{"compound": "Sc3PtGaAl2SnGe", "space_group": "Ima2", "method": "HSE06", "computed Eg [eV]": 0.00}